Q: What does HSE06 hybrid DFT give for C on O's site next to Cl on O's site in monoclinic ZrO2 (P21/c) (charge -2, spin 1/2, on the O site with 4 Zr at a mean 2.21 Å and the O site with 3 Zr at a mean 2.09 Å, about C1 symmetry, nucleus: Zr with 7 O at 2.02 to 2.31 Å, 3.27 Å from the atom with the most spin) (remark: hardly checked against measurements for such a metal; the orbital term is left out, and may be large; the isotropic part lacks core polarization)?
A: The Zr-91 spin-dipolar hyperfine constant A$_{dip}$ (A∥ = A$_{iso}$ + 2A_dip) is -0.64 MHz.

Q: What does HSE06 hybrid DFT give for gallium at the hafnium position paired with nitrogen at the oxygen position in HfZrO$_{4}$ (hafnium zirconate) (Pc, monoclinic) (polar orthorhombic phase, Hf and Zr in alternate (001) planes, charge +3, spin 1/2, on the O site with 1 Hf and 2 Zr at a mean 2.11 Å, about C1 symmetry, nucleus: Zr with 7 O at 2.03 to 2.36 Å, 3.31 Å from the atom with the most spin) (remark: the isotropic part lacks core polarization)?
A: The Zr-91 spin-dipolar hyperfine constant A$_{dip}$ (A∥ = A$_{iso}$ + 2A_dip) is -1.93 MHz.